Simulation summary

Within the study of a defect in DD-RSH-CAM (with r2SCAN's lattice and size correction), interstitial Ag (Ag_i) in 3R-CuAlO2 is found to have a DD-RSH-CAM donor transition level below the conduction band minimum of 0.82 eV, an E_A − E_VBM of the defect (DD-RSH-CAM) of 3.82 eV and a depth of the deepest CTL from the closest band edge (DD-RSH-CAM functional) of 0.82 eV. Within the study of a defect in DD-RSH-CAM (with r2SCAN+rVV10's lattice and size correction), In on the As site (In_As) in In3AsP2 (space group No. 9) is found to have a DD-RSH-CAM donor transition level below the conduction band minimum of 0.59 eV, an E_A − E_VBM of the defect (DD-RSH-CAM) of 1.00 eV and a depth of the deepest CTL from the closest band edge (DD-RSH-CAM functional) of 0.53 eV. Within a hydrogen-like model (on r2SCAN+rVV10's band mass), a native Sn interstitial (Sn_i) in TlI-type SnS (remark: a hydrogen-like estimate) is found to have a DD-RSH-CAM donor transition level below the conduction band minimum of 0.00 eV and a depth of the deepest CTL from the closest band edge (DD-RSH-CAM functional) of 0.00 eV. Within the study of a defect in DD-RSH-CAM (with r2SCAN's lattice and size correction), Ba substituting for Y (Ba_Y) in YF3 (space group No. 165) is found to have a DD-RSH-CAM donor transition level below the conduction band minimum of 11.14 eV, an E_A − E_VBM of the defect (DD-RSH-CAM) of 3.16 eV and a depth of the deepest CTL from the closest band edge (DD-RSH-CAM functional) of 3.16 eV. Within the study of a defect in DD-RSH-CAM (with r2SCAN's lattice and size correction), interstitial Co (Co_i) in Al4SnO7 (space group No. 31) is found to have a DD-RSH-CAM donor transition level below the conduction band minimum of 0.74 eV and a depth of the deepest CTL from the closest band edge (DD-RSH-CAM functional) of 3.02 eV. Within the study of a defect in DD-RSH-CAM (with r2SCAN+rVV10's lattice and size correction), interstitial N (N_i) in BiBr2F (space group No. 71) is found to have a DD-RSH-CAM donor transition level below the conduction band minimum of 2.94 eV, an E_A − E_VBM of the defect (DD-RSH-CAM) of 2.28 eV and a depth of the deepest CTL from the closest band edge (DD-RSH-CAM functional) of 2.01 eV. Interstitial Ag (Ag_i) in MgCdSi2As4 (space group No. 82) was studied in a hydrogen-like model (on r2SCAN's band mass) (remark: a hydrogen-like estimate), where its DD-RSH-CAM donor transition level below the conduction band minimum equals 0.03 eV and its depth of the deepest CTL from the closest band edge (DD-RSH-CAM functional) equals 0.03 eV. Interstitial N (N_i) in tetragonal CdP2 was studied in the study of a defect in DD-RSH-CAM (with r2SCAN's lattice and size correction), where its DD-RSH-CAM donor transition level below the conduction band minimum equals 1.40 eV, its E_A − E_VBM of the defect (DD-RSH-CAM) equals 1.15 eV and its depth of the deepest CTL from the closest band edge (DD-RSH-CAM functional) equals 1.05 eV. Within the study of a defect in DD-RSH-CAM (with r2SCAN's lattice and size correction), Cu on Mg's site in Mg2GeO4 (space group Pnma) is found to have a DD-RSH-CAM donor transition level below the conduction band minimum of 5.92 eV, an E_A − E_VBM of the defect (DD-RSH-CAM) of 6.68 eV and a depth of the deepest CTL from the closest band edge (DD-RSH-CAM functional) of 1.93 eV. Cd on Ga's site in CdGa4As4Se (space group R3m) was studied in the study of a defect in DD-RSH-CAM (in r2SCAN's lattice), where its DD-RSH-CAM donor transition level below the conduction band minimum equals 1.27 eV, its E_A − E_VBM of the defect (DD-RSH-CAM) equals 0.44 eV and its depth of the deepest CTL from the closest band edge (DD-RSH-CAM functional) equals 0.44 eV. Interstitial Cu (Cu_i) in B3 MgTe was studied in the study of a defect in DD-RSH-CAM (with r2SCAN+rVV10's lattice and size correction), where its DD-RSH-CAM donor transition level below the conduction band minimum equals 0.61 eV, its E_A − E_VBM of the defect (DD-RSH-CAM) equals 3.43 eV and its depth of the deepest CTL from the closest band edge (DD-RSH-CAM functional) equals 0.61 eV. Within the study of a defect in DD-RSH-CAM (with r2SCAN's lattice and size correction), Sr substituting for Y (Sr_Y) in Y3BiO6 (space group No. 148) is found to have a DD-RSH-CAM donor transition level below the conduction band minimum of 3.13 eV, an E_A − E_VBM of the defect (DD-RSH-CAM) of 1.53 eV and a depth of the deepest CTL from the closest band edge (DD-RSH-CAM functional) of 1.53 eV.